Relaxed structures from a DFT study of these cases:
- an O vacancy with 2 Al in place of 2 Hf beside it near the interface of monoclinic HfO2(001) on amorphous SiO2
- an O vacancy near the interface of monoclinic HfO2(001) on amorphous SiO2

They can include metastable forms and reference structures, such as a clean host or a free molecule. Learned potentials proposed many of the starting structures, and made any amorphous part.

A periodic cell (Al2Hf48O177Si39, charge -4), relaxed in r2SCAN:
266
Lattice="11.4649 0 0 0.1224 11.5557 0 0 0 26.6217" pbc="T T T"
O 10.55 1.818 0.148
O 0.499 4.164 0.141
O 2.872 8.682 0.138
O 7.919 8.832 0.121
O 3.475 11.346 0.131
O 1.185 6.771 0.222
O 6.097 4.228 0.305
O 2.72 2.305 0.464
O 7.43 0.294 0.582
O 9.574 5.345 0.56
O 0.567 9.341 0.553
Hf 5.684 11.445 0.727
O 5.397 7.049 0.872
Hf 9.979 9.05 1.022
Hf 3.469 6.808 1.059
Hf 7.7 4.518 1.271
Hf 9.14 0.804 1.408
Hf 4.698 3.21 1.399
Hf 0.8 2.268 1.455
Hf 0.094 5.621 1.625
Hf 2.417 10.136 1.62
Hf 6.808 8.014 1.732
O 1.18 0.31 1.778
O 8.194 2.699 1.773
O 3.59 4.902 1.771
O 5.887 9.78 1.932
O 10.623 7.411 2.029
O 5.447 1.477 2.354
O 10.115 10.691 2.409
O 7.729 6.191 2.506
O 0.916 3.971 2.612
O 3.337 8.408 2.613
O 10.495 1.788 2.686
O 6.253 4.057 2.836
O 1.743 6.382 2.8
O 8.601 8.695 2.763
O 3.88 11.006 2.821
O 3.499 2.871 3.245
O 8.083 0.555 3.278
O 10.32 5.175 3.275
O 1.275 9.793 3.316
Hf 0.252 0.195 3.64
O 5.916 7.636 3.564
Hf 7.165 2.327 3.689
Hf 2.612 4.675 3.736
Hf 9.513 7.002 3.754
Hf 4.871 9.407 3.807
Hf 3.977 1.093 4.086
Hf 10.944 3.3 4.13
Hf 8.704 10.351 4.13
Hf 6.331 5.718 4.213
Hf 1.793 8.015 4.163
O 8.861 3.053 4.511
O 4.335 5.452 4.494
O 6.686 10.065 4.516
O 2.034 0.694 4.562
O 11.249 7.618 4.588
O 5.891 1.358 5.06
O 10.562 10.63 5.083
O 1.395 3.654 5.157
O 8.239 5.975 5.151
O 3.675 8.298 5.205
O 11.187 1.531 5.37
O 6.611 3.832 5.375
O 2.074 6.125 5.429
O 8.977 8.429 5.421
O 4.423 10.76 5.413
O 3.639 2.09 5.955
O 10.547 4.399 5.965
O 1.395 9.019 5.978
O 8.3 11.367 5.964
O 5.981 6.624 6.104
Hf 1.635 1.771 6.324
Hf 8.53 4.089 6.326
Hf 3.943 6.401 6.412
Hf 10.878 8.671 6.375
Hf 6.314 11.013 6.353
Hf 9.939 0.469 6.729
Hf 5.365 2.794 6.745
Hf 0.791 5.088 6.802
Hf 7.734 7.383 6.839
Hf 3.148 9.701 6.803
O 4.366 4.559 7.145
O 2.205 11.493 7.137
O 9.021 2.291 7.162
O 6.765 9.176 7.154
O 11.341 6.897 7.254
O 6.249 1.105 7.705
O 10.927 10.324 7.689
O 1.681 3.395 7.752
O 8.629 5.696 7.79
O 4.061 7.999 7.811
O 7.06 3.696 7.92
O 0.13 1.34 7.95
O 4.829 10.563 8.002
O 2.477 5.971 8.054
O 9.402 8.242 8.084
O 8.914 0.166 8.577
O 4.311 2.467 8.588
O 2.05 9.328 8.559
O 11.205 4.758 8.655
O 6.725 7.088 8.727
Hf 7.943 1.967 8.946
Hf 1.105 11.153 8.91
Hf 3.314 4.222 8.985
Hf 5.735 8.859 8.998
Hf 10.269 6.547 9.106
Hf 4.758 0.653 9.389
Hf 0.124 2.909 9.42
Hf 7.136 5.201 9.435
Hf 9.465 9.913 9.395
Hf 2.538 7.588 9.488
O 2.725 0.266 9.746
O 5.08 5.003 9.815
O 7.493 9.586 9.771
O 9.569 2.71 9.941
O 0.578 7.148 9.964
O 6.704 0.806 10.289
O 2.014 3.14 10.335
O 11.364 10.07 10.267
O 7.076 3.332 10.37
O 8.978 5.392 10.431
O 4.474 7.748 10.435
O 0.339 0.968 10.499
O 2.824 5.582 10.642
O 5.214 10.238 10.57
O 9.773 7.899 10.8
O 4.41 1.599 11.156
O 2.183 8.838 11.164
O 9.192 11.005 11.191
O 11.273 3.908 11.295
Al 9.441 3.866 11.48
O 6.732 6.144 11.527
Hf 2.256 1.166 11.561
Hf 4.75 5.93 11.603
Hf 7.233 10.499 11.665
Al 10.899 11.385 11.665
Hf 6.35 2.193 11.829
Hf 0.194 8.272 11.773
Hf 1.592 4.552 12.045
Hf 3.932 9.481 11.961
Hf 8.475 6.976 12.345
O 7.689 8.771 12.415
O 3.092 11.154 12.431
O 8.323 2.774 12.502
O 5.175 3.793 12.583
O 1.51 6.842 12.584
O 2.606 2.847 12.838
O 11.164 9.969 12.771
O 0.576 0.539 12.869
O 7.268 0.649 12.927
O 9.409 4.974 12.948
O 4.057 7.7 13.045
O 5.574 10.43 13.109
O 3.359 5.358 13.224
O 10.536 7.103 13.267
Si 4.082 3.003 13.521
Si 8.711 1.458 13.556
Si 2.778 6.831 13.587
O 4.818 1.518 13.693
O 0.521 4.769 13.69
Si 10.6 5.545 13.896
Si 0.628 10.892 14.026
O 1.618 9.461 14.082
O 8.013 6.805 14.344
Si 5.233 11.524 14.251
O 3.877 3.509 15.012
O 8.071 1.922 15.139
O 2.378 7.213 15.122
O 4.027 10.834 15.058
O 10.804 10.766 15.082
O 1.474 0.174 15.189
O 6.179 0.198 15.433
O 10.357 5.289 15.503
Si 1.603 8.606 15.464
O 8.941 8.924 15.644
Si 8.143 7.508 15.759
O 11.528 8.382 15.89
Si 10.379 9.541 16.006
Si 2.769 11.042 16.023
Si 6.902 1.448 16.144
O 6.683 7.782 16.398
O 5.893 2.709 16.506
Si 4.524 3.576 16.463
O 2.337 9.548 16.569
O 4.692 5.157 16.783
Si 10.149 5.699 17.039
O 8.861 6.667 16.99
O 3.132 0.362 17.299
O 3.382 3.014 17.462
O 10.333 10.04 17.541
O 7.265 0.806 17.626
O 11.454 6.473 17.62
O 4.474 7.731 17.622
Si 5.994 8.332 17.728
O 6.259 9.918 17.78
Si 4.098 6.168 17.897
O 2.515 6.003 18.098
Si 2.916 1.67 18.203
O 9.954 4.504 18.177
O 1.36 1.754 18.622
Si 7.024 11.1 18.591
Si 1.085 6.288 18.774
Si 10.038 10.471 19.042
O 6.536 7.753 19.167
O 4.853 5.721 19.261
O 8.434 10.617 19.262
O 10.694 0.292 19.363
O 3.857 1.591 19.503
Si 10.624 4.275 19.662
O 0.59 5.047 19.694
O 1.187 7.613 19.677
Si 0.303 1.407 19.796
O 5.97 11.421 19.785
O 10.893 2.735 20.047
Si 6.035 6.489 20.041
O 10.664 9.35 20.043
O 7.286 5.511 20.285
O 1.78 10.029 20.424
Si 4.757 0.775 20.549
Si 0.659 8.848 20.546
O 9.691 4.839 20.865
O 1.154 0.927 21.11
O 5.674 1.805 21.377
O 3.781 11.497 21.445
Si 8.232 5.034 21.508
O 5.389 6.882 21.485
Si 2.177 11.177 21.518
O 5.109 4.263 21.962
O 7.623 3.616 22.074
O 0.543 8.435 22.108
Si 6.112 3.036 22.312
Si 4.968 5.76 22.584
O 8.249 6.207 22.648
O 1.727 10.585 22.971
O 3.5 5.926 23.166
Si 0.738 9.348 23.44
O 5.957 2.46 23.818
O 5.988 5.849 23.831
O 10.765 9.866 23.925
Si 7.378 6.632 23.981
O 7.095 8.192 24.246
O 10.105 0.747 24.375
O 1.675 4.788 24.434
O 11.366 2.951 24.5
O 8.27 10.413 24.499
O 3.499 1.42 24.598
Si 3.197 5.236 24.627
O 1.335 8.46 24.638
O 10.652 5.448 24.786
Si 9.792 10.801 24.816
Si 4.752 2.439 24.898
O 4.105 3.911 24.871
Si 0.328 4.366 25.16
Si 11.158 1.568 25.28
O 8.133 6.043 25.278
Si 7.256 9.431 25.323
O 1.136 0.825 25.538
O 5.92 10.205 25.728
O 3.498 6.245 25.783
Si 9.664 6.228 25.801
Si 2.701 1.06 25.985
O 10.135 7.734 26.004
Si 1.373 8.263 26.247
O 5.217 1.883 26.355
O 9.961 10.762 26.421

A periodic cell (Al2Hf48O177Si39, charge -3, net moment 1 μB), relaxed in r2SCAN:
266
Lattice="11.4649 0 0 0.1224 11.5557 0 0 0 26.6217" pbc="T T T"
O 0.521 4.157 0.132
O 2.879 8.675 0.135
O 7.927 8.835 0.126
O 3.482 11.337 0.128
O 10.544 1.827 0.153
O 1.185 6.767 0.229
O 6.13 4.212 0.306
O 2.754 2.302 0.464
O 7.461 0.287 0.624
O 9.6 5.341 0.559
O 0.577 9.337 0.552
Hf 5.701 11.443 0.716
O 5.41 7.041 0.863
Hf 3.486 6.803 1.044
Hf 9.986 9.049 1.016
Hf 7.727 4.525 1.274
Hf 9.153 0.823 1.434
Hf 0.826 2.272 1.361
Hf 4.719 3.214 1.393
Hf 0.109 5.62 1.629
Hf 2.417 10.13 1.609
Hf 6.809 8.021 1.729
O 1.186 0.31 1.795
O 8.259 2.716 1.804
O 3.59 4.896 1.764
O 5.87 9.778 1.924
O 10.623 7.402 2.032
O 5.463 1.479 2.36
O 10.125 10.706 2.417
O 7.736 6.198 2.501
O 0.897 3.904 2.614
O 3.318 8.399 2.616
O 10.645 1.778 2.743
O 6.267 4.057 2.832
O 1.727 6.349 2.812
O 8.605 8.706 2.759
O 3.866 11.002 2.826
O 3.513 2.872 3.238
O 8.12 0.584 3.305
O 10.313 5.17 3.273
O 1.255 9.774 3.312
O 5.915 7.639 3.561
Hf 0.239 0.104 3.665
Hf 7.153 2.336 3.704
Hf 2.615 4.662 3.734
Hf 9.5 7.016 3.758
Hf 4.858 9.404 3.807
Hf 3.978 1.093 4.077
Hf 8.687 10.351 4.139
Hf 10.89 3.364 4.174
Hf 6.324 5.723 4.213
Hf 1.79 7.99 4.176
O 1.986 0.759 4.496
O 8.857 3.077 4.516
O 4.327 5.449 4.486
O 6.672 10.08 4.504
O 11.242 7.603 4.593
O 5.883 1.358 5.059
O 1.349 3.663 5.138
O 8.233 5.979 5.149
O 10.565 10.62 5.074
O 3.669 8.296 5.205
O 11.181 1.528 5.352
O 6.602 3.828 5.373
O 2.072 6.12 5.432
O 8.971 8.434 5.415
O 4.402 10.768 5.404
O 3.618 2.087 5.936
O 10.522 4.417 5.975
O 1.385 9.013 5.97
O 8.296 11.347 5.973
O 5.974 6.615 6.101
Hf 1.616 1.774 6.331
Hf 8.496 4.103 6.355
Hf 3.938 6.397 6.421
Hf 10.87 8.661 6.387
Hf 6.297 11.011 6.359
Hf 9.924 0.479 6.743
Hf 5.344 2.79 6.752
Hf 0.786 5.097 6.823
Hf 7.721 7.387 6.847
Hf 3.138 9.696 6.809
O 4.352 4.555 7.14
O 6.745 9.172 7.141
O 2.175 11.488 7.103
O 9.004 2.296 7.156
O 11.341 6.9 7.264
O 6.235 1.1 7.7
O 1.67 3.392 7.738
O 10.909 10.324 7.679
O 8.614 5.694 7.794
O 4.047 7.992 7.81
O 0.115 1.341 7.945
O 7.037 3.695 7.922
O 4.811 10.56 7.992
O 2.463 5.963 8.056
O 9.391 8.238 8.079
O 8.908 0.174 8.579
O 4.294 2.463 8.577
O 2.038 9.33 8.554
O 11.196 4.759 8.656
O 6.713 7.09 8.722
Hf 1.088 11.152 8.913
Hf 7.925 1.969 8.956
Hf 3.305 4.222 8.995
Hf 5.719 8.858 9.003
Hf 10.257 6.55 9.123
Hf 4.742 0.651 9.393
Hf 0.107 2.909 9.43
Hf 9.454 9.912 9.401
Hf 7.119 5.206 9.454
Hf 2.525 7.588 9.5
O 2.705 0.276 9.73
O 5.065 5.004 9.813
O 7.477 9.591 9.757
O 9.553 2.714 9.938
O 0.566 7.144 9.97
O 6.691 0.809 10.287
O 2.002 3.146 10.328
O 11.354 10.075 10.26
O 7.061 3.334 10.373
O 8.973 5.393 10.433
O 4.466 7.751 10.433
O 0.32 0.973 10.498
O 2.816 5.587 10.646
O 5.196 10.242 10.563
O 9.761 7.909 10.795
O 4.395 1.605 11.145
O 2.174 8.837 11.162
O 9.177 10.999 11.185
O 11.26 3.902 11.296
Al 9.43 3.867 11.488
O 6.722 6.138 11.518
Hf 2.24 1.17 11.562
Hf 4.737 5.925 11.616
Hf 7.216 10.497 11.661
Al 10.874 11.404 11.681
Hf 6.335 2.191 11.837
Hf 0.184 8.277 11.783
Hf 3.926 9.478 11.966
Hf 1.579 4.556 12.053
Hf 8.463 6.978 12.355
O 7.665 8.766 12.403
O 3.082 11.154 12.412
O 8.31 2.77 12.499
O 5.16 3.802 12.575
O 1.501 6.842 12.587
O 2.598 2.849 12.836
O 11.155 9.976 12.766
O 0.574 0.545 12.869
O 7.262 0.642 12.918
O 9.394 4.973 12.952
O 4.051 7.686 13.036
O 5.562 10.435 13.101
O 3.344 5.352 13.231
O 10.524 7.102 13.259
Si 8.709 1.446 13.539
Si 4.073 3.011 13.522
Si 2.768 6.828 13.593
O 4.825 1.528 13.673
O 0.506 4.769 13.688
Si 10.585 5.545 13.901
Si 0.626 10.899 14.03
O 1.612 9.463 14.074
Si 5.231 11.532 14.247
O 8.013 6.814 14.346
O 3.877 3.502 15.016
O 4.018 10.849 15.044
O 8.093 1.895 15.125
O 2.374 7.219 15.123
O 10.797 10.774 15.076
O 1.469 0.178 15.189
O 6.177 0.203 15.424
O 10.348 5.291 15.504
Si 1.6 8.613 15.463
O 8.938 8.933 15.639
Si 8.145 7.516 15.765
O 11.524 8.389 15.882
Si 10.375 9.55 16.005
Si 2.768 11.051 16.024
Si 6.916 1.444 16.136
O 6.684 7.781 16.398
O 5.918 2.719 16.482
Si 4.543 3.578 16.462
O 2.339 9.555 16.563
O 4.706 5.161 16.776
Si 10.154 5.705 17.044
O 8.872 6.68 16.993
O 3.138 0.368 17.296
O 3.412 3.014 17.471
O 10.338 10.047 17.538
O 7.27 0.805 17.618
O 11.469 6.471 17.61
O 4.479 7.732 17.627
Si 6 8.334 17.73
O 6.268 9.92 17.777
Si 4.11 6.167 17.897
O 2.528 5.999 18.097
Si 2.93 1.673 18.208
O 9.958 4.512 18.181
O 1.375 1.762 18.627
Si 7.034 11.101 18.588
Si 1.097 6.286 18.769
Si 10.048 10.476 19.041
O 6.547 7.755 19.167
O 4.87 5.718 19.258
O 8.444 10.623 19.26
O 10.709 0.294 19.363
O 3.867 1.585 19.51
Si 10.636 4.276 19.663
O 0.602 5.047 19.691
O 1.197 7.612 19.672
Si 0.316 1.41 19.797
O 5.981 11.417 19.785
O 10.903 2.737 20.049
Si 6.05 6.489 20.038
O 10.674 9.352 20.04
O 7.302 5.513 20.288
O 1.791 10.026 20.428
Si 0.668 8.847 20.54
Si 4.768 0.767 20.551
O 9.71 4.841 20.871
O 1.164 0.926 21.114
O 5.688 1.794 21.385
Si 8.249 5.031 21.507
O 5.405 6.877 21.486
Si 2.188 11.176 21.518
O 3.792 11.493 21.453
O 5.125 4.254 21.967
O 7.641 3.612 22.073
O 0.548 8.434 22.105
Si 6.132 3.028 22.306
Si 4.986 5.753 22.579
O 8.263 6.197 22.657
O 1.736 10.586 22.977
O 3.516 5.911 23.164
Si 0.751 9.342 23.434
O 5.981 2.459 23.82
O 5.996 5.846 23.838
O 10.784 9.86 23.943
Si 7.388 6.622 23.982
O 7.106 8.184 24.253
O 10.114 0.741 24.378
O 1.696 4.76 24.427
O 11.343 2.962 24.498
O 8.287 10.409 24.505
O 3.519 1.416 24.593
Si 3.215 5.223 24.62
O 1.344 8.448 24.635
O 10.679 5.469 24.789
Si 9.808 10.794 24.822
Si 4.778 2.434 24.893
O 4.124 3.903 24.897
Si 0.34 4.371 25.146
Si 11.149 1.579 25.274
O 8.144 6.041 25.287
Si 7.272 9.424 25.319
O 1.14 0.871 25.581
O 5.944 10.215 25.729
O 3.494 6.238 25.78
Si 9.676 6.231 25.8
Si 2.729 1.058 25.976
O 10.14 7.74 26.013
Si 1.38 8.255 26.241
O 5.236 1.869 26.355
O 9.973 10.767 26.432

A periodic cell (Al2Hf48O177Si39), relaxed in r2SCAN:
266
Lattice="11.4649 0 0 0.1224 11.5557 0 0 0 26.6217" pbc="T T T"
O 10.506 1.836 0.117
O 0.535 4.093 0.069
O 2.888 8.663 0.097
O 7.951 8.833 0.114
O 3.477 11.346 0.108
O 1.188 6.75 0.225
O 6.198 4.19 0.336
O 2.808 2.325 0.527
O 9.648 5.322 0.519
O 0.602 9.333 0.529
O 7.472 0.277 0.627
Hf 5.703 11.42 0.704
O 5.465 7.058 0.769
Hf 3.558 6.808 0.982
Hf 10.012 9.033 0.992
Hf 0.8 2.257 1.235
Hf 7.802 4.51 1.283
Hf 9.142 0.802 1.422
Hf 4.763 3.213 1.4
Hf 0.155 5.606 1.597
Hf 2.435 10.121 1.567
Hf 6.846 8.007 1.697
O 1.223 0.339 1.787
O 8.345 2.703 1.843
O 3.661 4.926 1.778
O 5.91 9.766 1.927
O 10.656 7.375 2.017
O 5.507 1.473 2.381
O 10.16 10.714 2.417
O 7.776 6.197 2.482
O 0.947 3.802 2.554
O 3.326 8.389 2.587
O 10.843 1.775 2.748
O 8.643 8.698 2.744
O 1.716 6.304 2.829
O 3.895 10.995 2.794
O 6.338 4.044 2.867
O 3.582 2.883 3.243
O 10.341 5.14 3.23
O 8.161 0.577 3.303
O 1.28 9.767 3.286
O 5.916 7.606 3.517
Hf 0.25 0.036 3.667
Hf 7.19 2.324 3.727
Hf 2.671 4.654 3.712
Hf 9.532 7.006 3.734
Hf 4.885 9.389 3.776
Hf 4.02 1.088 4.048
Hf 8.703 10.331 4.127
Hf 10.898 3.388 4.163
Hf 6.363 5.721 4.206
Hf 1.822 7.968 4.153
O 1.982 0.822 4.418
O 8.896 3.06 4.541
O 4.369 5.415 4.514
O 6.699 10.044 4.515
O 11.272 7.598 4.579
O 5.916 1.348 5.08
O 1.35 3.68 5.103
O 8.262 5.973 5.129
O 10.589 10.592 5.064
O 3.702 8.287 5.186
O 11.193 1.513 5.334
O 2.119 6.129 5.429
O 8.998 8.432 5.398
O 4.426 10.77 5.373
O 6.653 3.821 5.45
O 3.648 2.099 5.913
O 10.538 4.449 5.944
O 1.421 9.032 5.936
O 8.325 11.36 5.952
O 6.008 6.65 6.087
Hf 1.644 1.783 6.285
Hf 6.327 11.018 6.346
Hf 8.53 4.1 6.386
Hf 3.983 6.398 6.412
Hf 10.906 8.688 6.35
Hf 9.942 0.49 6.727
Hf 5.366 2.769 6.774
Hf 0.815 5.113 6.78
Hf 7.746 7.407 6.82
Hf 3.183 9.691 6.775
O 2.216 11.497 7.058
O 9.03 2.304 7.189
O 4.43 4.569 7.179
O 11.402 6.934 7.244
O 6.817 9.21 7.186
O 6.279 1.084 7.749
O 1.703 3.412 7.703
O 10.932 10.347 7.663
O 8.607 5.711 7.767
O 4.09 8.004 7.8
O 0.158 1.354 7.909
O 4.845 10.577 7.963
O 7.067 3.648 8.092
O 2.507 5.963 8.06
O 9.425 8.259 8.058
O 2.083 9.341 8.536
O 8.913 0.174 8.563
O 4.296 2.44 8.559
O 11.179 4.766 8.564
O 6.74 7.123 8.733
Hf 1.153 11.174 8.861
Hf 7.988 1.932 9.012
Hf 3.357 4.221 8.989
Hf 5.783 8.92 9.031
Hf 10.32 6.6 9.06
Hf 0.184 2.937 9.342
Hf 4.783 0.622 9.399
Hf 2.585 7.595 9.448
Hf 9.489 9.911 9.387
Hf 7.132 5.273 9.451
O 2.748 0.294 9.73
O 9.651 2.665 9.914
O 5.135 4.876 9.885
O 7.515 9.695 9.859
O 0.612 7.117 9.975
O 11.43 10.066 10.209
O 2.006 3.194 10.296
O 6.697 0.944 10.419
O 9.013 5.566 10.37
O 4.495 7.769 10.405
O 0.414 0.985 10.466
O 5.093 10.274 10.522
O 7.486 3.493 10.745
O 2.881 5.633 10.663
O 9.782 8.019 10.764
O 4.335 1.735 11.09
O 11.236 4.09 11.113
Al 9.393 3.981 11.187
O 2.193 8.822 11.167
O 9.329 11.136 11.156
Hf 2.28 1.24 11.547
O 6.718 6.182 11.451
Hf 4.736 5.987 11.615
Al 11.059 11.294 11.566
Hf 6.122 2.432 11.807
Hf 0.181 8.198 11.766
Hf 3.878 9.501 11.927
Hf 7.497 10.575 11.858
Hf 1.48 4.632 11.984
Hf 8.413 6.985 12.313
O 7.585 8.745 12.397
O 3.126 11.217 12.447
O 5.093 4.042 12.597
O 1.483 6.814 12.68
O 11.23 9.896 12.741
O 2.514 2.981 12.786
O 0.499 0.538 12.856
O 9.236 4.56 12.871
O 4.036 7.654 13.007
O 5.756 11.007 12.959
O 10.404 6.789 13.075
O 7.433 2.045 13.217
O 3.29 5.295 13.362
O 4.661 1.843 13.615
Si 3.881 3.426 13.575
O 0.403 4.599 13.619
Si 2.772 6.821 13.668
O 8.428 11.223 13.663
Si 10.414 5.244 13.794
Si 0.663 10.889 14.028
Si 4.974 0.331 14.118
O 1.692 9.488 14.097
Si 7.827 0.985 14.348
O 7.94 6.729 14.263
O 4.151 11.021 15.044
O 1.529 0.227 15.113
O 10.857 10.749 15.086
O 6.275 0.648 15.188
O 3.722 3.53 15.156
O 2.461 7.279 15.184
O 10.156 5.063 15.397
Si 1.714 8.693 15.524
O 9.094 8.745 15.468
Si 8.143 7.443 15.687
O 8.247 1.702 15.78
O 0.202 8.47 16.018
Si 10.403 9.51 16.001
Si 2.836 11.179 15.992
O 6.724 7.878 16.335
Si 6.777 1.617 16.517
O 5.874 2.937 16.578
Si 4.432 3.725 16.569
O 2.497 9.678 16.552
O 4.625 5.308 16.75
Si 10.054 5.537 16.94
O 8.79 6.542 16.898
O 3.2 0.574 17.195
O 11.403 6.304 17.412
O 10.096 10 17.504
O 4.475 7.816 17.593
O 3.418 3.157 17.678
Si 6.015 8.338 17.697
O 6.23 9.932 17.799
O 6.767 0.866 17.915
Si 4.032 6.286 17.903
O 9.865 4.396 18.118
O 2.451 6.139 18.056
Si 2.93 1.738 18.274
O 1.371 1.754 18.65
Si 0.965 6.278 18.652
Si 6.855 11.036 18.794
Si 9.943 10.503 19.014
O 6.566 7.717 19.111
O 10.668 0.303 19.202
O 4.779 5.789 19.25
O 8.355 10.726 19.306
O 3.864 1.482 19.544
O 0.922 7.619 19.54
Si 10.573 4.233 19.599
O 0.532 5.017 19.573
Si 0.252 1.385 19.763
O 10.845 2.708 20.026
Si 6.024 6.481 20.01
O 5.827 11.178 20.027
O 10.555 9.422 20.055
O 7.238 5.455 20.236
O 1.708 9.963 20.435
Si 0.532 8.826 20.51
Si 4.67 0.684 20.677
O 9.667 4.839 20.798
O 1.024 0.858 21.102
O 5.635 1.737 21.425
Si 8.211 4.998 21.448
O 5.419 6.869 21.475
Si 2.054 11.125 21.535
O 3.643 11.492 21.562
O 7.637 3.564 22.016
O 5.137 4.233 21.971
O 0.44 8.367 22.068
Si 6.133 2.995 22.294
Si 4.998 5.742 22.565
O 8.232 6.166 22.6
O 1.587 10.539 22.988
O 3.521 5.881 23.144
Si 0.655 9.252 23.411
O 6.023 2.45 23.826
O 5.991 5.857 23.839
Si 7.4 6.611 23.943
O 10.693 9.738 23.967
O 7.141 8.178 24.235
O 10.173 0.67 24.332
O 11.228 2.984 24.435
O 1.74 4.63 24.388
O 8.249 10.453 24.529
O 3.534 1.45 24.6
Si 3.232 5.181 24.589
O 1.307 8.38 24.606
O 10.757 5.524 24.761
Si 9.791 10.757 24.818
Si 4.824 2.438 24.893
O 4.19 3.913 24.936
Si 0.346 4.354 25.077
Si 11.106 1.603 25.22
O 8.189 6.03 25.235
Si 7.27 9.409 25.306
O 1.147 1.084 25.69
O 3.452 6.217 25.75
Si 9.707 6.23 25.764
O 5.936 10.181 25.752
Si 2.78 1.115 25.998
O 10.159 7.736 26.02
Si 1.385 8.231 26.209
O 5.253 1.853 26.365
O 9.976 10.768 26.434
